DFT results

amorphous InGaZnO4 with a low mass density of 5.24 g cm⁻³, O atom (bonded to 1 Ga and 2 Zn; 2.94 Å from the defect) at an O vacancy holding one H (charge +1; as H on metal; the missing O was bonded to 2 Ga and 1 Zn; nearest metals Ga at 1.8 Å, Ga at 1.9 Å, Zn at 2.6 Å, Zn at 3.0 Å and Zn at 3.2 Å)
functional: r²SCAN
remark: not checked against measurements; a learned potential made the glass; without the cell's charged background, about 0.2 eV higher per unit of positive charge; with the core hole its sign may differ
initial-state chemical shift of the O 1s binding energy from its mean in the defect-free film: -0.19 eV
initial-state chemical shift of the O 1s XPS binding energy from the same atom's defect-free value: 0.14 eV